Simulation summary

Within DFT (PBEsol), the band of the O-H stretch of OH bonded to Hf and Si (one mode per cell) at the reacting site after the step O-H* + HfCp(NMe2)3 → O-Hf(NMe2)3* + CpH on α-cristobalite SiO<sub>2</sub>(101) surface with 4.9 single silanol groups per nm² (1.6 nm² surface cell) (remark: not checked against measurements; the product may have lower forms) is found to have a per-cell infrared absorption intensity for light polarized normal to the surface of 12 km/mol.